First-principles data

Si(111) with one H on each top Si atom, etch step (*Si)3SiH + H2(g) → (*Si)2SiH2 + *SiH (H2 breaking the Si-Si back bond), cell area 1.15 nm² by rev-vdW-DF2//r2SCAN+rVV10 (remark: r2SCAN+rVV10 missed its lab check on barriers) => activation energy Ea, referenced to the adsorbed state 2.73 eV, energy of the TS referenced to the separated reactants 2.70 eV, transition-state energy relative to the final state, ETS − EFS 1.84 eV
Si0.5Ge0.5(100), with OH on each dimer's Si and H on its Ge, on alternate sides of the row, reaction O-H* + HfCl4 → O-HfCl3* + HCl (first ligand exchange), surface supercell of 1.22 nm² by rev-vdW-DF2//r2SCAN+rVV10 (remark: r2SCAN+rVV10 missed its lab check on barriers; one random arrangement of the alloy) => Ea (relative to the adsorbed state) 0.67 eV, apparent barrier referenced to separated reactants -0.36 eV, reverse barrier from the adsorbed products 0.41 eV, overall energy barrier including desorption (largest rise from any state to a later one) 0.67 eV
a-Si₃N₄ slab terminated by NH₂ (4.3 nm⁻²) and NH (4.3 nm⁻²), reaction N-H* + Mo(cht)(CO)3 → N-Mo(CO)3(cht·H)* (Mo(cht)(CO)3 = tricarbonyl(cycloheptatriene)molybdenum), supercell area of 1.16 nm² by r2SCAN+rVV10 (remark: this method missed its lab check on barriers; a higher saddle may lie on the way; a lower path may exist; its edge-sharing tetrahedra may be unusually reactive; one patch of a glass that a learned potential made; the slab has a lower form) => activation energy Ea referenced to the adsorbed state 1.78 eV, transition-state energy referenced to the reactants at infinite separation 0.86 eV
a-SiO₂ with a surface fluorine concentration of 4.1 at./nm², etch step (*O)2SiF2 + CF4(g) → (*O)SiF3 + *OCF3 (CF4 breaking the Si-O back bond), central Si with r(Si–F) = 1.56, 1.58 Å and r(Si–O) = 1.60, 1.61 Å before reaction, scissile bond 1.61 Å, A_cell = 1.45 nm² by HSE06-D3(BJ)//r2SCAN+rVV10 with a CCSD(T) cluster correction (remark: r2SCAN+rVV10 missed its lab check on barriers; one patch of a glass that a learned potential made; one site of one small amorphous model; the surface is metastable, as it has a lower form) => forward barrier from the adsorbed state 3.56 eV, ΔE‡ measured from the separated reactants 3.34 eV, back-reaction barrier 3.21 eV, largest energy rise from any state to a later one on the reaction profile (overall barrier) 3.56 eV